| compound | space group | case | functional | remark | net magnetization [Bohr magnetons per atom] |
|---|---|---|---|---|---|
| WPt2Ni | I4/mmm, No. 139 | in the WRu2Ni lattice | HSE06 | - | 0.05 |
| TiAg | Pmma | -1.2% biaxial strain in the (010) plane | GGA-PBEsol | - | 0.28 |
| CuB2O4 | C2/c, No. 15 | - | MS-B86bl | not the ground state | 0.14 |
| HfV3S3Se5 | Pm, No. 6 | - | LDA | - | 0.20 |
| CuMn2As2O8 | P-1, No. 2 | - | GGA-PBEsol | - | 0.69 |
| Fr2Mn2BrCl5 | Amm2 | +2.4% uniaxial strain along [100] | GGA-PBEsol | not the ground state | 1.00 |
| TiAuCl6 | P-1, No. 2 | - | r²SCAN | - | 0.12 |
| Co2PtNi | I4/mmm, No. 139 | - | LDA (VWN) | - | 1.13 |
| MnCo2Ga3 | P4/mmm | -2.4% biaxial strain in the (110) plane | GGA-PBEsol | - | 0.37 |
| Cr2Ir5Au | I4/mmm, No. 139 | - | LDA | - | 0.40 |
| NiFe3 | Pmmm, No. 47 | - | GGA-PBEsol | doubtful | 0.67 |
| Fe5Al2 | R-3m, No. 166 | - | LDA | - | 1.35 |
| TiFe3CoAu | R3m, No. 160 | - | r²SCAN | doubtful | 1.33 |
| ScSbNi2O6 | R3, No. 146 | under biaxial strain of -1% in the (11-20) plane | GGA-PBEsol | not the ground state | 0.40 |
| CrAu4 | C2/m, No. 12 | - | LDA | - | 0.00 |
| Mn2CSb | P63/mmc, No. 194 | in the Nb2CSb lattice | GGA-PBEsol | - | 1.22 |